Calculated properties

SnNbSe4 (space group P2/m) | optB86b-vdW | enthalpy of formation -0.59 eV/atom
Sc$_{2}$Cd$_{2}$Ba$_{3}$P$_{2}$O$_{5}$ (space group I4/mmm) | r2SCAN meta-GGA | enthalpy of formation -2.50 eV/atom
intermetallic NaPb (space group R$\bar{3}$m) | r²SCAN+rVV10 | enthalpy of formation -0.17 eV/atom [observed: NaPb (I41/acd): formation enthalpy = -11 kcal/mol (298 K)]
InIr$_{2}$O$_{6}$ (indium iridium oxide) (space group P2$_{1}$/m) | r2SCAN meta-GGA | enthalpy of formation -1.06 eV/atom
Fe$_{3}$ReO$_{8}$ (iron rhenium oxide) (space group P1) | HSE06 hybrid DFT | enthalpy of formation -1.56 eV/atom
AlWO$_{5}$ (aluminum tungsten oxide) (space group P2$_{1}$) | r²SCAN+rVV10 | enthalpy of formation -2.49 eV/atom
LaMnHfO5 (space group P21) | r²SCAN+U | enthalpy of formation -3.28 eV/atom
LiCaSeI (space group P63mc) | r2SCAN meta-GGA | enthalpy of formation -1.79 eV/atom
CuGeC (space group P$\bar{3}$m1) | r2SCAN meta-GGA | enthalpy of formation 0.65 eV/atom
SrAg$_{2}$F$_{4}$ (strontium silver fluoride) (space group I4/mmm) | r²SCAN+rVV10 | enthalpy of formation -2.48 eV/atom
ScSiTe$_{3}$ (space group R$\bar{3}$) | r²SCAN+rVV10 | enthalpy of formation -0.81 eV/atom
PdHfO$_{4}$ (palladium hafnium oxide) (space group Pca2$_{1}$) | r2SCAN meta-GGA | enthalpy of formation -2.08 eV/atom
SrGe$_{2}$O$_{5}$ (space group P4$_{3}$) | r²SCAN+U | enthalpy of formation -2.35 eV/atom
Co$_{2}$In$_{2}$Si$_{3}$ (cobalt indium silicide) (space group P6$_{3}$/mmc) | r2SCAN meta-GGA | enthalpy of formation 0.27 eV/atom
Ru2WO6 (space group P21/c) | r2SCAN meta-GGA | enthalpy of formation -1.60 eV/atom
SrC$_{2}$ (strontium carbide) (space group I4/mcm) | r2SCAN meta-GGA | enthalpy of formation 0.11 eV/atom [observed: SrC2 (tetragonal, I4/mmm): formation enthalpy = -84.5 kJ/mol (298 K)]
Ca2AuO3 (space group Pmmm), no spin | r2SCAN meta-GGA | enthalpy of formation -2.19 eV/atom
BiGeSe$_{4}$ (space group P$\bar{1}$) | r²SCAN+rVV10 | enthalpy of formation -0.23 eV/atom
Au2IrWSe6 (space group Pm) | r²SCAN+rVV10 | enthalpy of formation -0.24 eV/atom
NaAsN$_{2}$ (space group I$\bar{4}$2d) | r2SCAN meta-GGA | enthalpy of formation -0.10 eV/atom
Ni$_{10}$Ge$_{3}$O$_{16}$ (space group R$\bar{3}$m) | r²SCAN+U | enthalpy of formation -1.49 eV/atom
PtSe (platinum selenide) (space group R$\bar{3}$m) | r2SCAN meta-GGA | enthalpy of formation -0.33 eV/atom
CuSc3O5 (space group C2/m) | r2SCAN meta-GGA | enthalpy of formation -3.20 eV/atom
AlCd$_{2}$AsS$_{2}$ (space group R3m) | r²SCAN+rVV10 | enthalpy of formation -0.74 eV/atom